crystal & case & method & remark & layer-resolved defect-induced band shift vs. E$_F$ (cation layer 7) [eV] & layer-resolved defect-induced band shift vs. E$_F$ (cation layer 8) [eV] \\
\hline
shorted Hf$_{0.5}$Zr$_{0.5}$O$_2$ FeCAP (Pca21 phase, (001) orientation) with RuAl(110) on both sides & 8 cation planes thick, ordered alloy, CsCl-type RuAl strained to fit the film, abrupt single-domain model, polarization counted from cubic fluorite, polarized from bottom to top, with one O vacancy in the outermost layer at the bottom interface, one per 79 Å², neutral cell, planes counted from the interface that the polarization points away from & r²SCAN+rVV10 & not checked against measurements & -0.02 & -0.01 \\
(001)-oriented polar orthorhombic Hf$_{0.5}$Zr$_{0.5}$O$_2$ (space group Pca2_1) between short-circuited tantalum-terminated TaN(111) electrodes & 8 cation planes thick, ordered alloy, rock-salt TaN strained to fit the film, abrupt single-domain model, polarization counted from cubic fluorite, polarized from bottom to top, with one O vacancy in the outermost layer at the bottom interface, one per 79 Å², neutral cell, planes counted from the interface that the polarization points away from & r²SCAN+rVV10 & not checked against measurements; an electrode reconstructed & -0.04 & 0.00 \\